compound & space group & theory & shortest Y nearest-neighbour distance [angstrom] & longest center-to-vertex distance in the Y coordination polyhedron [angstrom] \\
\hline
LaLuO6Y2 & Pm, #6 & r2SCAN meta-GGA & 2.173 & 2.552 \\
YScO4 & Cm & r2SCAN meta-GGA & 2.206 & 2.374 \\
GaIn2P3Y6 & C2/m, #12 & r2SCAN meta-GGA & 2.767 & 3.200 \\